* undercoordinated Si site (three C neighbors, one dangling bond) to which Cl has been added near the boundary between SiO2 and the polar planes of 4H-SiC (model 2), 4H-SiC(0001) Si-face/SiO2, interface no. 1, 0.8 Å on the semiconductor side: HISS (remark: one site in one model; shallow levels aren't counted; a lower structure may be missing) charge state stable throughout the bandgap of 4H-SiC 0.00 e